First-principles data

MoTa (space group Cmmm, #65) by DFT (r2SCAN) → density of states N(E) averaged over approximately E_F ± 0.2 eV 0.714 states/eV per atom, mean magnitude of the group velocity on the Fermi surface 6.600 10⁵ m/s
Sn8AuNi (space group C222, #21), -2.4% biaxial strain in the (100) plane by DFT-PBE → density of states N(E) averaged over approximately E_F ± 0.2 eV 0.374 states/eV per atom